## Mg2SiSe4 (I-4)
HSE06 hybrid DFT results
calculated band gap: 3.24 eV

## cesium molybdenum selenide (Cs3Mo3Se4) (P6_3/m)
r2SCAN meta-GGA results
net moment: 0.00 μB/atom

## copper tungsten oxide (Cu2WO4) (P2/c)
r²SCAN+rVV10 results
energy of formation: -1.52 eV/atom

## WZnTe2Cl2 (P3m1)
HSE06 hybrid DFT results
calculated band gap: 1.45 eV

## SOF2 (P2_1)
r²SCAN+D4 results
density: 2.30 g/cm³
energy above competing phases: -33 meV/atom

## Cs-Bi compound Cs3Bi (Pm-3m)
r2SCAN meta-GGA results
energy of formation: -0.29 eV/atom

## Cs2NaAgF6 (Fm-3m)
r2SCAN meta-GGA results
largest atomic moment: 0.95 μB
magnetisation: 0.00 T
lead of parallel spins over the best other order: -5 meV per magnetic atom

## K2LiInF6 (Fm-3m)
an optimally tuned hybrid (PBE-based) results
tuned share of exact exchange at short range: 42.4 %
spread of the Wannier function that it's tuned on: 0.66 Å²

## cesium niobium iodide (CsNbI3) (P6_3/mmc)
GGA-PBE results
volume: 41.2 Å³/atom

## SiC (Cm)
GGA-PBE results
density: 2.99 g/cm³
energy above competing phases: 295 meV/atom
cohesive energy: 6.12 eV/atom
measured: SiC (phase not stated): density = 3.2 g/cm³ (fibre), cohesive energy = 283 kcal/mol (heat of vaporization)

## BiTlO2Br (P4/mmm)
HSE06 hybrid DFT results
calculated band gap: 2.29 eV

## Cs4Ag2Te3 (Cmcm)
r2SCAN meta-GGA results
density: 4.02 g/cm³
energy above competing phases: 21 meV/atom
cohesive energy: 2.59 eV/atom

## Na2ZnSiO4 (I-42m)
r2SCAN meta-GGA results
density: 3.45 g/cm³
cohesive energy: 4.72 eV/atom
measured: Na2ZnSiO4 (Pc): density = 3.4 g/cm³ (single crystal)

## potassium barium cobalt fluoride (KBaCoF6) (R-3m)
r²SCAN+U results
density: 4.43 g/cm³
energy above competing phases: 1 meV/atom

## Na2S2O6 (P2_1/c)
GGA-PBE results
net moment: 0.00 μB/atom

## CrSiO2F2 (Cmcm)
r²SCAN+rVV10 results
shear modulus: 21 GPa
Young's modulus: 57 GPa